Simulation summary

La₂IrIn₈ (space group P4/mmm, #123)
functional: DFT (r2SCAN)
electron phonon coupling lambda: 0.39
three lowest branches share of lambda: 17 %
superconducting temperature: 0.14 K
superconducting temperature anisotropic: 0.16 K
superconducting temperature by McMillan's formula: 0.16 K
superconducting temperature by Allen and Dynes formula: 0.16 K

Sr₂FeNbO₆ (space group I4/m, #87)
functional: r²SCAN+U and HSE06
highest polar longitudinal frequency: 761 cm-1

LaMg₂NbN₄ (space group Pmn2₁, #31)
functional: DFT (r2SCAN)
highest polar longitudinal frequency: 823 cm-1

SrFeP₂O₇ (space group P2₁/c, #14), at 600 K
functional: r²SCAN+U
cubic forces at classical thermal displacements percent of harmonic: 19
four phonon percent of heat carrying phonons scattering: 14
tunnelling percent of conductivity: 39